GFN1-xTB (tight binding) gives a two-dimensional structure of MoW3S2Se6 (-1% in-plane biaxial strain) a harmonic mean of the directional hole effective masses of 0.875 mₑ, an energy relative to the unstrained structure of 2.347 meV per atom and a mean normal membrane stress (tension positive) of -1.241 N/m.
GGA-PBE gives Sr3Zr2HfO9 (P-3m1) (on the lattice of Ba3Zr2HfO9) (remark: doubtful) a harmonic mean of the directional hole effective masses of 1.320 mₑ.
GGA-PBEsol gives Al2TaNbS8 (C2) (remark: doubtful) a harmonic mean of the directional hole effective masses of 1.039 mₑ.
GGA-PBE predicts that WMo3S4Se4 (Pm) (+1% biaxial strain in the (001) plane) has a harmonic mean of the directional hole effective masses of 0.823 mₑ.
rev-vdW-DF2 gives W2Mo2SeTe7 (Pm) (remark: doubtful) a harmonic mean of the directional hole effective masses of 1.718 mₑ.
LDA predicts that AlB5N6 (Cm) (remark: doubtful) has a harmonic mean of the directional hole effective masses of 1.103 mₑ.
LDA gives YScGaN3 (P3m1) (in the YScInN3 lattice) a harmonic mean of the directional hole effective masses of 0.597 mₑ.
TPSS predicts that SnGe2O6 (C2) (-2% equibiaxial strain in (010)) (remark: doubtful) has a harmonic mean of the directional hole effective masses of 4.487 mₑ.
r²SCAN predicts that HfSiC2 (R3m) (remark: doubtful) has a harmonic mean of the directional hole effective masses of 1.094 mₑ.
rVV10 gives SnGe7SSe7 (Pm) (uniaxially strained by +0.75% along [001]) a harmonic mean of the directional hole effective masses of 0.392 mₑ.
GGA-PBEsol predicts that Sr2ZrTiO6 (P4mm) (at 2 GPa) (remark: doubtful) has a harmonic mean of the directional hole effective masses of 1.291 mₑ.
LDA gives calcite-type zinc(II) carbonate a harmonic mean of the directional hole effective masses of 1.647 mₑ.
GGA-PBEsol gives cubic zirconium oxide (Fm-3m) (under 3 GPa) a harmonic mean of the directional hole effective masses of 0.700 mₑ.
LDA gives Sr2ZrHfO6 (P4/mbm) (remark: doubtful) a harmonic mean of the directional hole effective masses of 2.485 mₑ.
GGA-PBEsol gives MgCdSn2O6 (R3) (+3% uniaxial strain along [0001]) a harmonic mean of the directional hole effective masses of 2.129 mₑ, an energy relative to the unstrained structure of 4.885 meV per atom and a longitudinal stress in uniaxial tension (+) or compression (−) of 4.551 GPa.
rev-vdW-DF2 gives HfPtS2Se2 (P2/m) a harmonic mean of the directional hole effective masses of 0.497 mₑ.
r²SCAN+rVV10 predicts that ordered Sc0.5In0.5N (C2/m) (remark: doubtful) has a harmonic mean of the directional hole effective masses of 0.721 mₑ.
BLYP gives Sn5S7Se3 (P3m1) a harmonic mean of the directional hole effective masses of 0.588 mₑ.
PBE+D3 gives PbSr3F8 (C2/m) (remark: doubtful) a harmonic mean of the directional hole effective masses of 5.370 mₑ.
rSCAN predicts that LaLuAl2O6 (R32) (-1.2% equibiaxial strain in (0001)) (remark: doubtful) has a harmonic mean of the directional hole effective masses of 1.728 mₑ.
GGA-PBEsol gives SrAl2TiO6 (P4/mmm) a harmonic mean of the directional hole effective masses of 0.627 mₑ.
vdW-DF predicts that Sc3GaO6 (R3) (+1.5% equibiaxial strain in (11-20)) (remark: doubtful) has a harmonic mean of the directional hole effective masses of 1.462 mₑ.
revPBE+D3(BJ) gives KNaMgF4 (I4mm) (-3.6% biaxial strain in the (001) plane, other dimensions held) (remark: doubtful) a harmonic mean of the directional hole effective masses of 3.855 mₑ.
GGA-PBEsol predicts that defect chalcopyrite zinc gallium sulfide (uniaxially strained by -0.5% along [100]) has a harmonic mean of the directional hole effective masses of 0.434 mₑ, an energy relative to the unstrained structure of 0.103 meV per atom and a longitudinal stress in uniaxial tension (+) or compression (−) of -0.240 GPa.
PBEsol+D3(BJ) gives ordered Ba0.5Sr0.5O (R-3m) (under biaxial strain of -4.5% in the (0001) plane, other dimensions fixed) a harmonic mean of the directional hole effective masses of 1.139 mₑ, an energy relative to the unstrained structure of 51.85 meV per atom and a mean biaxial stress (tension positive) of -11.15 GPa.
r²SCAN predicts that PbZnO2 (P4/nmm) (under biaxial strain of +3% in the (001) plane, other dimensions fixed) has a harmonic mean of the directional hole effective masses of 0.783 mₑ.
GGA-PBEsol gives Mg3CdZn4O8 (Pm) (-2% uniaxial strain along [001]) a harmonic mean of the directional hole effective masses of 0.641 mₑ, an energy relative to the unstrained structure of 2.318 meV per atom and a longitudinal stress in uniaxial tension (+) or compression (−) of -2.861 GPa.
WC gives Hf2GeSiO8 (I-4) (remark: doubtful) a harmonic mean of the directional hole effective masses of 1.429 mₑ.
GGA-PBE predicts that Zn5S3Se2 (Cm) (+3% uniaxial strain along [001]) has a harmonic mean of the directional hole effective masses of 0.307 mₑ, an energy relative to the unstrained structure of 5.965 meV per atom and a longitudinal stress in uniaxial tension (+) or compression (−) of 3.058 GPa.
LDA predicts that KLaTi2O6 (P4/mmm) (under biaxial strain of +3% in the (100) plane, other dimensions fixed) (remark: doubtful) has a harmonic mean of the directional hole effective masses of 1.181 mₑ.
GGA-PBE predicts that K2NaGaP2 (Ibam) (uniaxially strained by -1.5% along [010]) (remark: doubtful) has a harmonic mean of the directional hole effective masses of 0.522 mₑ.
LDA gives SnSi5C6 (P3m1) (uniaxially strained by +3% along [11-20]) a harmonic mean of the directional hole effective masses of 0.614 mₑ, an energy relative to the unstrained structure of 12.19 meV per atom and a longitudinal stress in uniaxial tension (+) or compression (−) of 11.48 GPa.